Simulation summary

According to r2SCAN, Nb6AsPS12 in Pm has a mean separation ⟨d⟩ between arsenic and its 3 closest neighbors of 2.343 Å and a mean separation ⟨d⟩ between phosphorus and its 3 closest neighbors of 2.185 Å.